## NH3-assisted Si(NH2)F2-NHSiH3 + H2O reaction (aqueous Si–N cleavage, silicon nitride cluster model), 3 additional explicit water molecules, 1 M etchant, associative mechanism
ωB97M-V/SMD//B3LYP-D4 results
remark: this method missed its lab check
free energy of the pre-reaction complex with respect to the isolated reactants at 25 °C: 29.6 kJ/mol
ΔG at 25 °C from the separated reactants to the first transition state (Si–O bond formation with hydrogen transfer): 41.3 kJ/mol
G_rel of the 1st intermediate (adduct, T = 25 °C, referenced to separated reactants): -7.2 kJ/mol
ΔG of TS2 vs. separated reactants (H transfer, 25 °C): -3.2 kJ/mol
ΔG(IM2) relative to isolated reactants (adduct, T = 25 °C): -27.2 kJ/mol
G_rel of the 3rd TS (Si-O bond-forming step, T = 25 °C, zero at separated reactants): 10.5 kJ/mol

## Si(SiH3)3-SiH3 + ClO⁻ reaction in water (Si–Si bond oxidation, silicon cluster model), 1 M etchant, +3 explicit H2O, multi-step oxidation
ωB97M-V/C-PCM//B3LYP-D4 results
remark: this method missed its lab check
free energy of the pre-reaction complex with respect to the isolated reactants at 25 °C: 39.5 kJ/mol
Gibbs energy of the uncleaved intermediate referenced to infinitely separated reactants at 25 °C: 38.6 kJ/mol
Gibbs energy of the second transition state relative to the separated reactants (Si-O forms, Si-Si breaks and O-Cl breaks, 25 °C): 52.0 kJ/mol
ΔG of the product complex vs. separated reactants (25 °C): -440.8 kJ/mol

## Si–Ge bond oxidation by peracetic acid in water (Si(GeH3)(OH)F–GeH3 cluster model of SiGe), 1 M etchant, +3 explicit H2O, multi-step oxidation
LC-ωPBE-D3(BJ)/SMD//B3LYP-D4 results
remark: this method missed its lab check
free energy of the pre-reaction complex with respect to the isolated reactants at 25 °C: 18.6 kJ/mol
ΔG at 25 °C from the separated reactants to the first transition state (Si–O bond formation with hydrogen transfer): 48.0 kJ/mol
Gibbs free energy of the intermediate (adduct) relative to the separated reactants at 25 °C: 46.7 kJ/mol
G(TS2) − G(separated reactants) at 25 °C (TS2: Ge–O formation, Si–Ge and O–O cleavage): 83.6 kJ/mol
ΔG of the product complex vs. separated reactants (25 °C): -456.9 kJ/mol

## Si-O bond cleavage of Si(OH)2-O in ring Si(OH)2O(SiH2O)2 (strained-SiO2 cluster model) by H2O with NH3 assistance, in aqueous solution, 3 additional explicit water molecules, 1 M etchant, associative mechanism
r2SCAN-D4/SMD//B3LYP-D4 results
remark: this method missed its lab check
free energy of the pre-reaction complex with respect to the isolated reactants at 25 °C: 6.8 kJ/mol
ΔG at 25 °C from the separated reactants to the first transition state (Si–O bond formation with hydrogen transfer): 41.5 kJ/mol
Gibbs free energy of the intermediate (adduct) relative to the separated reactants at 25 °C: 26.6 kJ/mol
G_rel(TS2) at 25 °C (Si–O bond rupture, isolated reactants = 0): 40.9 kJ/mol
ΔG of the product complex vs. separated reactants (25 °C): -6.7 kJ/mol

## neutral Si–O bond hydrolysis in Si(OSiH3)F2–OSiH3 (SiO2 cluster model) in water, no explicit water beyond the model, etchant concentration 1 mol·L⁻¹, direct mechanism, no adduct formed
ωB97M-V/SMD//B3LYP-D4 results
remark: this method missed its lab check
free energy of the pre-reaction complex with respect to the isolated reactants at 25 °C: 13.4 kJ/mol
Gibbs energy of the transition state relative to the separated reactants (Si-O forming, Si-O breaking and H transfer, 25 °C): 126.0 kJ/mol
ΔG of the product complex vs. separated reactants (25 °C): 27.8 kJ/mol

## the aqueous cleavage of the Si-H bond of SiF3-H by water (helped by H3PO4), 3 further explicit waters, etchant at 1 mol/L, associative path
r2SCAN-D4/SMD//B3LYP-D4 results
remark: this method missed its lab check
free energy of the pre-reaction complex with respect to the isolated reactants at 25 °C: 27.3 kJ/mol
ΔG at 25 °C from the separated reactants to the first transition state (Si–O bond formation with hydrogen transfer): 55.3 kJ/mol
Gibbs free energy of the intermediate (adduct) relative to the separated reactants at 25 °C: 2.7 kJ/mol
relative Gibbs energy of TS2 (Si-H cleavage and H transfer, 25 °C, separated reactants = 0): 51.0 kJ/mol
ΔG of the product complex vs. separated reactants (25 °C): -73.7 kJ/mol

## Sn-O bond cleavage of the Sn(CH3)2(OH)-OSn(OH)2CH3 cluster for a tin-oxo resist, by HF2⁻ anion in aqueous solution, extra explicit waters: 3, etchant: 1 M, path: new group binds to the metal first
LC-ωPBE-D3(BJ)/SMD//B3LYP-D4 results
remark: this method missed its lab check; includes the metal's uptake of water; the metal may hold too few waters; forms with a further bridge, which can be much lower, were left out
free energy of the pre-reaction complex with respect to the isolated reactants at 25 °C: 10.9 kJ/mol
ΔG at 25 °C from the separated reactants to the first transition state (Sn–F bond formation with hydrogen transfer): 16.0 kJ/mol
free-energy difference at 25 °C (first intermediate, with the bond intact and a non-water entering group attached to the metal, minus separated reactants): -14.7 kJ/mol
Gibbs free energy of the second intermediate (bond intact, new non-water ligand on the metal) relative to the separated reactants at 25 °C: -35.0 kJ/mol
free energy at 25 °C of the third activated complex (2 hydrogen transfers) with the separated reactants taken as zero: 6.4 kJ/mol
relative Gibbs energy of IM3 (bond unbroken, new non-aqua ligand on the metal center, separated reactants = 0, 25 °C): -32.4 kJ/mol

## nucleophilic cleavage by F⁻ of the Si–N bond in the Si(NH2)3-NH2 cluster model of Si3N4 in aqueous media, no additional explicit waters, 1 M etchant, associative pathway
DLPNO-CCSD(T)/CBS//B3LYP-D4 plus ωB97M-V/SMD solvation results
remark: this method missed its lab check; with so few waters the separated reactants lie too high, so the etchant seems too reactive
free energy of the pre-reaction complex with respect to the isolated reactants at 25 °C: 5.5 kJ/mol
ΔG‡(TS1) vs. separated reactants (Si–F formation, 25 °C): 29.6 kJ/mol
Gibbs free energy of the intermediate (adduct) relative to the separated reactants at 25 °C: 0.2 kJ/mol
G_rel(TS2) at 25 °C (Si–N bond rupture, isolated reactants = 0): 95.9 kJ/mol
ΔG of the product complex vs. separated reactants (25 °C): 37.5 kJ/mol

## aqueous cleavage of the Ge-H bond of GeH3-H by F⁻ with NH4⁺, 3 extra explicit H2O, [preassociated etchant] = 1 M, direct route, no adduct
PBE0-D3(BJ)/SMD//B3LYP-D4 results
remark: this method missed its lab check
free energy of the pre-reaction complex with respect to the isolated reactants at 25 °C: 27.1 kJ/mol
ΔG‡ vs. separated reactants (Ge–F formation, Ge–H cleavage, H transfer, 25 °C): 140.9 kJ/mol
ΔG of the product complex vs. separated reactants (25 °C): 51.2 kJ/mol

## the aqueous oxidation of the Si-Si bond of SiH2F-SiH3 (a cluster model of silicon) by H2O2 with NH3, 3 further explicit waters, etchant at 1 mol/L, its parts already together, multistep oxidation
r2SCAN-D4/SMD//B3LYP-D4 results
remark: this method missed its lab check
free energy of the pre-reaction complex with respect to the isolated reactants at 25 °C: 19.0 kJ/mol
Gibbs free energy of the first transition state (Si-O bond formation and 2 H transfers) relative to the separated reactants at 25 °C: 16.1 kJ/mol
Gibbs free energy of the intermediate (adduct) relative to the separated reactants at 25 °C: -5.6 kJ/mol
G_rel of TS2 (Si–O formation + Si–Si scission + O–O scission + H transfer, 25 °C, zero at isolated reactants): -8.2 kJ/mol
ΔG of the product complex vs. separated reactants (25 °C): -518.3 kJ/mol

## Si-O bond-breaking step in wet etching of Sn silicate by aqueous OH⁻ (cluster model SiF3-OSn(OH)3), 3 additional explicit water molecules, 1 M etchant, associative mechanism
PBE0-D3(BJ)/SMD//B3LYP-D4 results
remark: this method missed its lab check; includes the metal's uptake of water; the metal may hold too few waters; forms with a further bridge, which can be much lower, were left out
free energy of the pre-reaction complex with respect to the isolated reactants at 25 °C: -90.4 kJ/mol
ΔG at 25 °C from the separated reactants to the first transition state (Si–O bond formation with hydrogen transfer): -71.1 kJ/mol
G_rel of the 1st intermediate (adduct, T = 25 °C, referenced to separated reactants): -86.2 kJ/mol
free energy of the second transition state (2 hydrogen transfers) with respect to the isolated reactants at 25 °C: -64.2 kJ/mol
ΔG(IM2) relative to isolated reactants (adduct, T = 25 °C): -83.3 kJ/mol
G_rel of the 3rd TS (Si-O bond-forming step, T = 25 °C, zero at separated reactants): -64.5 kJ/mol

## neutral Al–O bond hydrolysis in Al(OH)F(H2O)–OAl(OH)2(H2O) (Al2O3 cluster model) in water, +3 explicit H2O, pure H2O, hydrolysis
LC-ωPBE-D3(BJ)/SMD//B3LYP-D4 results
remark: this method missed its lab check; includes the metal's uptake of water; the metal may hold too few waters; forms with a further bridge, which can be much lower, were left out
free energy of the pre-reaction complex with respect to the isolated reactants at 25 °C: -21.9 kJ/mol
ΔG of the product complex vs. separated reactants (25 °C): -9.0 kJ/mol